r2SCAN run on GdNiGa4 in Cmcm finished: plasma frequency = 4.19 eV, rms Fermi velocity = 6.19 ×10⁵ m/s, resistivity times mean free path = 18.8 ×10⁻¹⁶ Ω m², lowest plasma frequency = 3.00 eV, highest plasma frequency = 4.91 eV, resistivity times mean free path along best axis = 14.0 ×10⁻¹⁶ Ω m²